| formula | symmetry | system | functional | nearest-neighbour Li–S distance, charge state -1 [Å] | off-center displacement of Li (charge state -1) [Å] |
|---|---|---|---|---|---|
| Ge4Se3S | P-1 | Li on Ge's site, an ordered alloy, on the 2i site with 1 S + 2 Se neighbours at a mean 2.53 Å | DD-RSH-CAM | 2.39 | 0.26 |